First-principles data

fluorinated α-Al2O3(0001), with 15.3 F per nm², reaction Al* + 3 F* + CH3OH(g) → Al vacancy + AlF2(OCH3)(g) + HF(g) at a top Al atom (originally bonded to 3 O and 3 F), 1.37 nm² cell
functional: RPBE//r²SCAN+rVV10
remark: r2SCAN+rVV10 missed its lab check on which materials etch
energy change of the overall reaction per etched atom: 2.96 eV